Computed values

complex of one nitrogen vacancy and 2 fluorine atoms near the interface of Si$_{3}$N$_{4}$ on the polar surfaces of GaN, 1.4 Å into the amorphous Si3N4 from interface 2, the N face, (000-1), of GaN against Si3N4 by TASK (remark: one site in one model; a metastable level in HSE06; the same calculation in HSE06 missed its lab check) → transition level above valence band of GaN (+1/0) 3.07 eV, transition level above valence band of GaN (0/-1) 1.07 eV
N vacancy near the interface of SiO$_{2}$ on the polar faces of GaN, 3.2 Å into the GaN from interface 2, the N face, (000-1), of GaN against SiO2, at a site bonded to 4 Ga by HSE06 (remark: one site in one model; a metastable level; not converged with the cell's size; this method missed its lab check) → transition level above valence band of GaN (+3/+2) 0.94 eV, transition level below conduction band of GaN (+3/+2) 2.27 eV, transition level above valence band of amorphous SiO2 (+3/+2) 2.00 eV, transition level below conduction band of amorphous SiO2 (+3/+2) 5.47 eV, transition level above valence band of GaN (+2/+1) 0.80 eV, transition level below conduction band of GaN (+2/+1) 2.42 eV